formula & symmetry & system & functional & result \\
\hline
CdSeTeZn & #25 & (001) in-plane biaxial strain of +3%, no out-of-plane cell relaxation & Stillinger-Weber (force field) & energy relative to the unstrained structure 17.98 meV atom⁻¹; mean in-plane stress σ$_∥$ (positive = tensile) 3.292 GPa \\
AlAs$_2$In$_2$N & #119 & (001) biaxial strain, ε = +1% & DFT (PBEsol) & energy relative to the unstrained structure 1.320 meV atom⁻¹; mean in-plane stress σ$_∥$ (positive = tensile) 1.005 GPa \\
rhombohedral S$_2$W & - & under uniaxial strain of -2.4% in the [1$\bar{1}$00] direction, other dimensions fixed & r2SCAN+D3(BJ) & energy relative to the unstrained structure 8.784 meV atom⁻¹; uniaxial stress (tension positive) -6.696 GPa \\
Bi$_2$S$_2$Se & #166 & +0.8% uniaxial deformation along [1$\bar{1}$00] & rVV10 & energy relative to the unstrained structure 0.336 meV atom⁻¹; uniaxial stress (tension positive) 0.489 GPa \\
WC-type NbN & P-6m2 & -3% biaxial strain in the (10-10) plane & PET-OMat-S (machine-learned potential) & energy relative to the unstrained structure 48.27 meV atom⁻¹; mean in-plane stress σ$_∥$ (positive = tensile) -24.48 GPa \\
Al$_2$In$_4$PSb$_5$ & #156 & (0001) biaxial strain, ε = -3% & PET-OMat-S (machine-learned potential) & energy relative to the unstrained structure 16.73 meV atom⁻¹; mean in-plane stress σ$_∥$ (positive = tensile) -2.800 GPa \\
Ge$_3$Pt$_6$Si & #12 & +0.8% uniaxial deformation along [100] & PET-OMAD-S (machine-learned potential) & energy relative to the unstrained structure 0.385 meV atom⁻¹; uniaxial stress (tension positive) 0.990 GPa \\
Cl$_2$O$_2$W & #26 & (100) biaxial strain, ε = -3% & rVV10 & energy relative to the unstrained structure 23.67 meV atom⁻¹; mean in-plane stress σ$_∥$ (positive = tensile) -6.027 GPa \\
H$_6$LuNaRu & #216 & [110], [001] shear strain component = +6.75% & DFT (PBEsol) & energy relative to the unstrained structure 6.528 meV atom⁻¹; shear stress 3.478 GPa \\
4H-Ge & - & (11$\bar{2}$0) biaxial strain, ε = +2.4% & DFT (PBEsol) & energy relative to the unstrained structure 12.31 meV atom⁻¹; mean in-plane stress σ$_∥$ (positive = tensile) 3.484 GPa \\
Br$_2$ClY & #12 & (001) biaxial strain, ε = +2.25% & rVV10 & energy relative to the unstrained structure 3.524 meV atom⁻¹; mean in-plane stress σ$_∥$ (positive = tensile) 0.781 GPa \\
Ni3Sn & P63/mmc & -0.8% biaxial strain in the (10-10) plane & SevenNet-l3i5 (machine-learned potential) & energy relative to the unstrained structure 1.107 meV atom⁻¹; mean in-plane stress σ$_∥$ (positive = tensile) -1.726 GPa \\
chalcostibite CuS$_2$Sb & #62 & (100) biaxial strain, ε = -1.2% & DFT (PBEsol) & energy relative to the unstrained structure 2.518 meV atom⁻¹; mean in-plane stress σ$_∥$ (positive = tensile) -1.717 GPa \\
AlTe & #166 & (0001) in-plane biaxial strain of +1.5%, no out-of-plane cell relaxation & PBEsol+D3 & energy relative to the unstrained structure 3.263 meV atom⁻¹; mean in-plane stress σ$_∥$ (positive = tensile) 1.265 GPa \\
rock-salt ZrC & Fm-3m & -2% uniaxial strain along [111] & CHGNet 0.3.0 (machine-learned potential) & energy relative to the unstrained structure 4.292 meV atom⁻¹; uniaxial stress (tension positive) -4.515 GPa \\
Li7TaO6 & R3 & -2.4% biaxial strain in the (0001) plane & r2SCAN meta-GGA & energy relative to the unstrained structure 6.628 meV atom⁻¹; mean in-plane stress σ$_∥$ (positive = tensile) -5.023 GPa \\